Computed values

AgAuSrSnCl₆ (R3, No. 146) | HSE06 (remark: doubtful: it includes the strain energy of another functional's geometry) | mixing energy relative to Ag₂SrSnCl₆ and Au₂SrSnCl₆ in the R3 structure 0.125 meV atom⁻¹